Simulation summary

Crystal  Case  Method  Remark  net Cu atom uptake per ALD cycle at 300 °C [atoms/nm²]
thermal Cu ALD on Cu(111) using Cu(P(CH3)3)Cp followed by NH3  doses: 10 Pa for 2 s then 100 Pa for 10 s, with 5 s purges  a mean-field microkinetic model on optB88-vdW//rev-vdW-DF2 (worse than guessing on published processes)  this model missed its lab check; the precursor already loosens a ligand as it lands; the model has no sink for the precursor's carbon, so any that stays limits growth; no growth of Cu, with solid C favoured; that may be false, as this functional puts deposition too far uphill  0.0090